{"formula": "Ir3Ni2RuSi3", "sg": "P3m1, trigonal", "case": "uniaxially strained by -1% along [0001]", "xc": "PET-OMAD-S (machine-learned potential)", "elastic strain energy [meV/atom]": 0.627, "uniaxial stress (tension positive) [GPa]": -1.391}
{"formula": "Ga2InN3", "sg": "Cm, monoclinic", "case": "-3% uniaxial deformation along [010], cell otherwise fixed", "xc": "PET-MAD-S 1.6 (machine-learned potential)", "elastic strain energy [meV/atom]": 11.43, "uniaxial stress (tension positive) [GPa]": -9.877}
{"formula": "ordered Mg0.5Zn0.5O", "sg": "P3m1, trigonal", "case": "-1% biaxial strain parallel to (10-10)", "xc": "PBE+D3", "elastic strain energy [meV/atom]": 1.198, "average in-plane stress (tensile positive) [GPa]": -1.525}
{"formula": "CdZnS2", "sg": "P3m1", "case": "-2.4% biaxial strain in the (10-10) plane", "xc": "Stillinger-Weber (force field)", "elastic strain energy [meV/atom]": 12.56, "average in-plane stress (tensile positive) [GPa]": -3.873}
{"formula": "ilmenite-type LiNbO3", "case": "+2.4% biaxial strain parallel to (0001)", "xc": "PBEsol", "elastic strain energy [meV/atom]": 12.20, "average in-plane stress (tensile positive) [GPa]": 7.109}
{"formula": "CaC2-type BaO2", "case": "-0.8% biaxial strain parallel to (100)", "xc": "PBE", "elastic strain energy [meV/atom]": 0.888, "average in-plane stress (tensile positive) [GPa]": -1.017}
{"formula": "ZrGa2-type Al2Ti", "case": "uniaxially strained by +1% along [010]", "xc": "EAM (force field)", "elastic strain energy [meV/atom]": 0.568, "uniaxial stress (tension positive) [GPa]": 1.098}
{"formula": "ordered Ge0.5Si0.5O2", "sg": "C2, monoclinic", "case": "uniaxially strained by +3% along [001]", "xc": "r2SCAN", "elastic strain energy [meV/atom]": 0.632, "uniaxial stress (tension positive) [GPa]": 0.382}
{"formula": "C2Nb3W", "sg": "Cm, monoclinic", "case": "uniaxially strained by +0.5% along [001]", "xc": "PET-OMat-S (machine-learned potential)", "elastic strain energy [meV/atom]": 0.312, "uniaxial stress (tension positive) [GPa]": 1.476}
{"formula": "beta-quartz O2Si", "case": "-1.5% biaxial strain parallel to (10-10)", "xc": "MACE-MPA-0 (machine-learned potential)", "elastic strain energy [meV/atom]": 4.244, "average in-plane stress (tensile positive) [GPa]": -3.241}
{"formula": "Hf2TiS6", "case": "sheet, -0.75% biaxial strain in its plane", "xc": "PBEsol", "elastic strain energy [meV/atom]": 1.540, "average in-plane stress (tensile positive) [N/m]": -0.772}
{"formula": "Al3Ni2Y", "sg": "P6/mmm, hexagonal", "case": "-4.5% biaxial strain parallel to (11-20)", "xc": "PET-OMat-S (machine-learned potential)", "elastic strain energy [meV/atom]": 48.18, "average in-plane stress (tensile positive) [GPa]": -11.33}
{"formula": "BN", "sg": "P-6m2, hexagonal", "case": "+3% biaxial strain parallel to (0001)", "xc": "GFN1-xTB (tight binding)", "elastic strain energy [meV/atom]": 51.19, "average in-plane stress (tensile positive) [GPa]": 27.64}
{"formula": "ordered Cd0.25Zn0.75O", "sg": "Cm, monoclinic", "case": "-1% biaxial strain parallel to (100)", "xc": "PBEsol", "elastic strain energy [meV/atom]": 1.485, "average in-plane stress (tensile positive) [GPa]": -1.728}
{"formula": "ordered In1.5Al0.5O3", "sg": "R3, rhombohedral", "case": "-2.4% uniaxial deformation along [0001], cell otherwise fixed", "xc": "PBE", "elastic strain energy [meV/atom]": 5.315, "uniaxial stress (tension positive) [GPa]": -5.716}
{"formula": "Pd", "sg": "Fm-3m", "case": "-1% biaxial strain in the (110) plane", "xc": "MEAM (force field)", "elastic strain energy [meV/atom]": 2.363, "average in-plane stress (tensile positive) [GPa]": -2.566}